Computed values

lutetium copper silicide Lu3Cu4Si4 (Immm) / r2SCAN+rVV10 / net magnetic moment μ: 0.00 μB per atom
MgS2 (Pa-3) / hybrid DFT (HSE06) / calculated energy band gap: 3.53 eV
BeAs2O6 (C2) / DFT (r2SCAN) / static εr: 6.2
potassium sodium titanium oxide KNaTiO3 (C2/c) / HSE06, of the electrons alone, at long wavelengths / optical birefringence: 0.199 / index of refraction (n): 1.718
ZrSiS (zirconium silicon sulfide) (P4/nmm), wavelength: 827, thickness: 10 / DFT (r2SCAN) / mean absorption cross section per unit volume of a small sphere in water at wavelengths from 400 to 700 nm: 11.7 μm² per μm³ / mean absorption cross section per unit volume of a small sphere in water at wavelengths from 700 to 1350 nm: 5.9 μm² per μm³ / ⟨ε2^inter⟩ (λ = 800–2500 nm): 10.8
B4BeLiN5 (C2/c) / r2SCAN+rVV10 / net magnetic moment μ: 0.00 μB per atom
CaO2 (I4/mmm) / hybrid DFT (HSE06) / volume: 12.2 Å³/atom
CaSbTe3Tl (C2/m) / rev-vdW-DF2 / net magnetic moment μ: 0.00 μB per atom
sodium calcium rhodium hydride NaCa2Rh2H9 (P-3m1) / DFT (PBEsol) / formation energy from the elements: -0.52 eV per atom
scandium beryllium aluminum germanide Sc3BeAl3Ge2 (P-62m) / DFT (PBEsol) / logarithmically averaged phonon energy ħω_log: 25.1 meV / electron–phonon coupling constant times mean square phonon energy: 233 meV²
lead hafnium oxide Pb2HfO4 (P2_1/c) / DFT (r2SCAN) / volume: 18.2 Å³/atom
Cs3I2NO3 (P321) / r2SCAN+rVV10 / ρ: 4.12 g/cm3 / cohesive energy per atom: 3.44 eV per atom
intermetallic SrCu (P6_3/mmc) / DFT (r2SCAN) / ρ: 4.02 g/cm3 / formation energy with respect to competing phases: -36 meV atom⁻¹ / cohesive energy per atom: 2.92 eV per atom / total density of states (TDOS) at EF: 0.51 per eV per atom
Ba3WO5I2 (Imm2) / DFT (r2SCAN) / formation energy from the elements: -2.65 eV per atom
HfIr (P4/mmm) / DFT (r2SCAN) / ρ: 17.83 g/cm3 / formation energy with respect to competing phases: 97 meV atom⁻¹ / cohesive energy per atom: 7.70 eV per atom / total density of states (TDOS) at EF: 0.74 per eV per atom
Ca2CrN3 (P-1) / r2SCAN+rVV10 / ρ: 3.59 g/cm3 / formation energy with respect to competing phases: -15 meV atom⁻¹ / cohesive energy per atom: 4.97 eV per atom
intermetallic Ho2TcIn (Fm-3m) / PBEsol, Reuss's bound at 300 K / PBEsol-calculated K_Reuss at 300 K: 93.2 GPa
calcium gallium germanide Ca2GaGe (Amm2) / DFT (r2SCAN) / volume: 25.4 Å³/atom
ordered PdIn0.5Al0.5 (Fm-3m), wavelength: 633, thickness: 10 / PBEsol, from the optical spectrum / ħω_p (Drude): 8.05 eV
ScAu2 (I4/mmm) / r2SCAN, from the optical spectrum / ħω_p (Drude): 4.61 eV
MgNi2P2 (I4/mmm) / DFT (r2SCAN) / ρ: 5.16 g/cm3 / formation energy with respect to competing phases: 22 meV atom⁻¹ / cohesive energy per atom: 4.15 eV per atom / total density of states (TDOS) at EF: 0.41 per eV per atom
cubic PMW / hybrid DFT (HSE06) / calculated lowest direct bandgap: 3.84 eV / ρ: 9.45 g/cm3 / formation energy with respect to competing phases: 44 meV atom⁻¹; vs experimental value: Pb2MgWO6 (C2221): density = 9190 kg/m³
scandium osmium germanide Sc4Os7Ge6 (Im-3m) / DFT (r2SCAN) / formation energy from the elements: -0.48 eV per atom
BaPtSb (P63/mmc) / r2SCAN+rVV10 / formation energy from the elements: -1.06 eV per atom